First-principles data

the gas-phase reaction Nb(NMe2)5 + HF → NbF(NMe2)4 + HNMe2
functional: transition-state theory on ωB97M-V//PBE0-D3(BJ)
remark: not checked against measurements; the reactants first form a complex; the barrier from the reactants' complex may be much higher
log10 of the rate per molecule in s⁻¹ under 100 Pa of the co-reactant (300 °C): 6.7
log10 of the rate per molecule in s⁻¹ under 100 Pa of the co-reactant (400 °C): 6.1

gas-phase reaction Bi(OiPr)3 + H2O → Bi(OH)(OiPr)2 + iPrOH
functional: transition-state theory on PBE0-D3(BJ)
remark: not checked against measurements; the barrier from the reactants' complex may be much higher
log10 of the rate per molecule in s⁻¹ under 100 Pa of the co-reactant (200 °C): 0.9
log10 of the rate per molecule in s⁻¹ under 100 Pa of the co-reactant (300 °C): 1.2
log10 of the rate per molecule in s⁻¹ under 100 Pa of the co-reactant (400 °C): 1.4

gas-phase reaction W(OtBu)6 + NH3 → W(NH2)(OtBu)5 + tBuOH
functional: transition-state theory on PBE0-D3(BJ)
remark: not checked against measurements; the barrier from the reactants' complex may be much higher
log10 of the rate per molecule in s⁻¹ under 100 Pa of the co-reactant (200 °C): -20.7
log10 of the rate per molecule in s⁻¹ under 100 Pa of the co-reactant (300 °C): -16.9
log10 of the rate per molecule in s⁻¹ under 100 Pa of the co-reactant (400 °C): -14.3

gas-phase reaction Ru(hfac)2(CO)2 + H2 → RuH(hfac)(CO)2 + Hhfac, hfac: hexafluoroacetylacetonato
functional: transition-state theory on r2SCAN-D4//ωB97M-V
remark: not checked against measurements; the saddle lies below the separated products; oxidative addition wasn't searched
log10 of the rate per molecule in s⁻¹ under 100 Pa of the co-reactant (200 °C): -4.2
log10 of the rate per molecule in s⁻¹ under 100 Pa of the co-reactant (300 °C): -2.8
log10 of the rate per molecule in s⁻¹ under 100 Pa of the co-reactant (400 °C): -1.9